Computed values

[r2SCAN meta-GGA] AlN (aluminum nitride), hydrogen-for-nitrogen substitution, charge state -2, H relaxed off-center, resembling an interstitial–vacancy pair (remark: its structure depends on the supercell's size): interatomic distance between H and the closest of the aluminum atoms neighboring it or its unrelaxed position = 1.73 Å, H–Al bond-stretching force constant (closest Al atom among the neighbours of H and of its original site) = 4.0 eV/Å², interatomic distance from H to its 2nd nearest Al among the neighbours of H and of its original site = 1.80 Å, k_stretch(H–Al) for the 2nd nearest Al neighbouring H or its starting site = 2.1 eV/Å², 3rd shortest H–Al distance, counting neighbors of H and of its unrelaxed position = 1.92 Å, k_stretch(H–Al) for the 3rd closest Al to H among those adjacent to it or to its initial site = 0.5 eV/Å²
[PBEsol on r2SCAN+rVV10 geometries] unsupported (111) nanosheet comprising 5 cationic layers of orthorhombic Pca21-Hf0.5Zr0.5O2, spontaneous polarization along c, Hf and Zr on alternating atomic planes, 1 F⁻ per 45 Å² added at the positive surface with an equal number of O exchanged for F at the negative one (remark: not checked against measurements): surface energy (mean of both faces, relative to the crystal and free HF and H2O at 0 K) = 0.8 J/m², excess energy over the bulk monoclinic (P21/c) polymorph and free HF and H2O molecules at 0 K = 284.6 meV per cation, parent bulk phase energy with the monoclinic (P21/c) bulk set to zero = 55.2 meV per cation, energy of reaction of HF with the clean slab to give surface charges and H2O, per charge pair (negative if downhill) = -3.062 eV, electron potential energy in vacuum outside the positive polar surface minus that outside the negative one = 0.44 eV
[LC-ωPBE-D3(BJ)/SMD//B3LYP-D4] the aqueous cleavage of the Si-H bond of Si(OH)3-H by water, 3 further explicit waters, in pure water, associative path (remark: this method missed its lab check): overall free-energy barrier ΔG‡ (25 °C, largest climb from the reactants or any earlier minimum) = 105.9 kJ/mol, lg(k/s⁻¹) per bond from Eyring theory in pure H2O at 25 °C = -5.8
[rev-vdW-DF2] the reaction WOF2* → WOF* + F* on W(110) (remark: this method missed its lab check): energy barrier for the surface reaction from the adsorbed initial state = 0.16 eV, saddle-point energy with respect to the gaseous reactant = -4.48 eV
[transition-state theory on rev-vdW-DF2//r2SCAN+rVV10] Ru(0001), with a quarter layer of O in hcp hollows (2×2), reaction SiMe3(NMe2) → SiMe3* + NMe2* (SiMe3(NMe2) = (dimethylamino)trimethylsilane), 1.01 nm² cell, gas at 10 Pa (remark: this method missed its lab check on sticking probabilities; a higher saddle may lie on the way; with estimated vibrations): log10 of the net rate per site in s⁻¹ at 150 °C, ignoring competing reactions = -0.3, log10 of the net rate per site in s⁻¹ at 250 °C, ignoring competing reactions = -0.9, log10 of the net rate per site in s⁻¹ at 350 °C, ignoring competing reactions = -1.2, log10 of the net rate per site in s⁻¹ at 450 °C, ignoring competing reactions = -1.6
[PBE0-D3(BJ)//ωB97X-D3(BJ)] electron-induced dipolar dissociation of gaseous YFCl2 into F⁻ and YCl2⁺ (remark: not checked against measurements): thermodynamic threshold (T = 0 K) = 9.99 eV
[r2SCAN meta-GGA] Si, vacancy-assisted diffusion of substitutional arsenic on silicon sites, path: the lowest for long-range travel, charge -1 (remark: a change of spin could lower the barrier; this method missed its lab check): pressure derivative of the migration barrier, dE_m/dP = -11.0 Å^3, minimum ∂Em/∂ε_biax over orientations, (001) plane, tensile strain positive = 61 meV/%, highest slope of migration energy vs. tensile biaxial strain in the (001) plane among hop orientations = 104 meV/%, smallest signed change in migration barrier per unit tensile strain over all orientations, uniaxial stress along [110] = -39 meV/%, maximum strain derivative of the migration barrier over orientations, uniaxial stress along [110] (tensile strain positive) = 96 meV/%
[r2SCAN meta-GGA] low-density amorphous structure of InGaZnO4 at 5.24 grams per cubic centimetre, O atom (of a hydroxyl; neighbours Zn at 1.96 Å (which has 3 O), Zn at 2.16 Å (5 O), In at 2.22 Å (3 O); H at 0.984 Å; 0.98 Å from the defect) at interstitial H (charge -1; as a hydroxyl; nearest metals Zn at 2.3 Å, Zn at 2.6 Å, In at 2.9 Å, In at 3.0 Å and In at 3.3 Å) (remark: such values missed their lab check; a learned potential made the glass; metals trap two of the electrons, and in HSE06 such forms are almost never as stable as charge +1): C_Q(¹⁷O) = -4.87 MHz, quadrupolar asymmetry parameter ηQ = 0.36